{"compound": "V₅TiC₆", "space_group": "C2/m, monoclinic", "method": "r2SCAN", "magnetic moment [μB/atom]": 0.00}
{"compound": "Ga₆Ag₇Te₁₃", "space_group": "C2, monoclinic", "method": "r2SCAN", "bulk modulus [GPa]": 46}
{"compound": "Zn8In3Ga5O20", "space_group": "P1", "method": "r2SCAN", "volume [Å³/atom]": 11.6}
{"compound": "PbCu₂Ni₄V", "space_group": "I4̄m2, tetragonal", "method": "r2SCAN", "formation energy [eV/atom]": -0.05}
{"compound": "In₃Cu₂Sr₃", "space_group": "C2/m, monoclinic", "method": "r2SCAN", "bulk modulus [GPa]": 36}
{"compound": "CsTa9W4GaBi4", "space_group": "P2/m", "method": "r2SCAN", "formation energy [eV/atom]": -0.07}
{"compound": "Co3Al4", "space_group": "R-3m", "system": "(0001) surface", "method": "BEEF-vdW, on RPBE's structures", "adsorption energy of O by BEEF-vdW [eV]": -0.76, "adsorption energy of N by BEEF-vdW [eV]": -0.17, "adsorption energy of N less that of O by BEEF-vdW [eV]": 0.59}
{"compound": "Sn₅GeO₁₂", "space_group": "Pmmm, orthorhombic", "system": "(130) facet", "method": "r²SCAN+rVV10", "surface energy [J/m2]": 1.56}
{"compound": "CaKSCl", "space_group": "Pnma, orthorhombic", "method": "r2SCAN", "volume [Å³/atom]": 28.7}
{"compound": "Zr₆TaIn₃C₆Bi₂", "space_group": "Pm, monoclinic", "method": "r²SCAN+rVV10", "magnetic moment [μB/atom]": 0.00}
{"compound": "SrHgO2", "space_group": "R-3m", "method": "r2SCAN", "bulk modulus [GPa]": 63}
{"compound": "CaAs₂O₆", "space_group": "C2/c, monoclinic", "method": "r2SCAN", "formation energy [eV/atom]": -1.84}
{"compound": "SnGaSbO₆", "space_group": "P4₂nm, tetragonal", "method": "r2SCAN", "density [g/cm³]": 6.70, "energy above competing phases [meV/atom]": -6, "cohesive energy [eV/atom]": 4.68}
{"compound": "GaLiSi₂O₆ clinopyroxene", "space_group": "C2/c, monoclinic", "method": "r2SCAN", "density [g/cm³]": 3.74, "cohesive energy [eV/atom]": 5.79}
{"compound": "Sn₂AlLiF₁₂", "space_group": "P1̄, triclinic", "method": "r2SCAN", "bulk modulus [GPa]": 28}
{"compound": "Ba₂N", "space_group": "P6₃mc, hexagonal", "method": "r²SCAN+rVV10", "formation energy [eV/atom]": -0.64}
{"compound": "ZnPbTeO₆", "space_group": "P321, trigonal", "method": "HSE06", "calculated least direct gap [eV]": 1.47}
{"compound": "GaNiSm", "space_group": "Pnma, orthorhombic", "system": "(101) facet", "method": "RPBE", "adsorption energy of N by RPBE [eV]": -0.82}
{"compound": "Ga₃LuSrS₇", "space_group": "P31c, trigonal", "method": "r²SCAN+rVV10", "density [g/cm³]": 4.19, "energy above competing phases [meV/atom]": 86, "cohesive energy [eV/atom]": 4.48}
{"compound": "Fr2Li11Bi3Te2", "space_group": "R3m", "method": "r²SCAN+D4", "density [g/cm³]": 4.38, "states at Fermi level [per eV per atom]": 0.159}
{"compound": "Ti2CoAl3", "space_group": "P4/mmm", "method": "r2SCAN", "volume [Å³/atom]": 14.5}
{"compound": "GaTe", "space_group": "P-3m1", "method": "the study of doping limits (r²SCAN+rVV10, against HSE06's band edges)", "p-type doping limit above the valence-band top [eV]": -1.55, "n-type doping limit below the conduction-band bottom [eV]": -0.09}
{"compound": "Zr5CN4", "space_group": "C2/m", "method": "r2SCAN", "bulk modulus [GPa]": 255}
{"compound": "NiSiP", "space_group": "P2₁3, cubic", "method": "r2SCAN", "formation energy [eV/atom]": -0.13}